First-principles data

Formula & Case & Functional & Remark & Lower limit of log10 of the uptake rate on Mo(110) over that on H-terminated cristobalite (250 °C) & Lower limit of log10 of the uptake rate on Mo(110) over that on H-terminated cristobalite (400 °C) & Lower limit of log10 of the uptake rate on Mo(110) over that on H-terminated cristobalite (550 °C) & Upper limit of log10 of the uptake rate on Mo(110) over that on H-terminated cristobalite (250 °C) & Upper limit of log10 of the uptake rate on Mo(110) over that on H-terminated cristobalite (400 °C) & Upper limit of log10 of the uptake rate on Mo(110) over that on H-terminated cristobalite (550 °C) \\
\hline
bare Mo(110) versus α-cristobalite SiO2(101) with 4.9 Si-H per nm² & initial uptake of MoOCl4 with no inhibitor, P_prec = 10 Pa & transition-state theory on r²SCAN+rVV10 (no better than guessing on published processes) & this method missed its lab check on sticking probabilities; first steps on ideal surfaces, not a film's selectivity; the limits are for a further step that takes 1 s or no time; this approach missed its lab check on selectivity; uptake on Mo(110) may be too high & 11.3 & 9.8 & 8.8 & 13.4 & 14.1 & 14.8 \\